DFT results

Nb2Se3 (space group P2_1/m, monoclinic) by r2SCAN+rVV10 -> resistivity–mean free path product along the worst axis 131 ×10⁻¹⁶ Ω m², transport spin polarization Pt -4 %
Ce5AcN6 (space group C2/m, monoclinic) by r2SCAN -> resistivity–mean free path product along the worst axis 25.1 ×10⁻¹⁶ Ω m², transport spin polarization Pt -61 %
MoRh (space group P4/mmm, tetragonal) by r2SCAN -> resistivity–mean free path product along the worst axis 7.83 ×10⁻¹⁶ Ω m²
Hf3MoZn2 (space group Cmmm, orthorhombic) by r2SCAN -> resistivity–mean free path product along the worst axis 25.4 ×10⁻¹⁶ Ω m²
SrIrZnGa2 (space group P4/mmm, tetragonal) by r2SCAN -> resistivity–mean free path product along the worst axis 23.0 ×10⁻¹⁶ Ω m², transport spin polarization Pt 17 %
Y3NiSe2 (space group Immm, orthorhombic) by r2SCAN -> resistivity–mean free path product along the worst axis 113 ×10⁻¹⁶ Ω m²
MoIr2Zn2 (space group Cmmm, orthorhombic) by r2SCAN -> resistivity–mean free path product along the worst axis 14.0 ×10⁻¹⁶ Ω m²
Y4ScS7 (space group Cm, monoclinic) by r2SCAN -> resistivity–mean free path product along the worst axis 401 ×10⁻¹⁶ Ω m²